Simulation summary

Q: What does r2SCAN+rVV10 give for Pb4Nb3Se6 (P31m)?
A: The magnetic moment is 0.0 μB/atom.